Calculated properties

HSE06 hybrid DFT gives the (100) face of orthorhombic perovskite NaFeF₃ (8.5-Å-thick slab) an electron affinity of 2.11 eV.

v2-sregTM predicts that phosphorus on the selenium site (P_Se) in Mg1 S1 Se2 Zn2 in #119 (1 in every 10 substituted) has a net spin moment of the cell of 1.001 μB and a largest spin moment on one atom of 0.289 μB.

r2SCAN+rVV10 predicts that Co1 Mo1 Ru4 in #187 has a magnetic moment of 0.30 μB/atom.

HISS gives Pb3 Se1 Sn2 Te4 in #44 a computed smallest direct gap of 0.670 eV.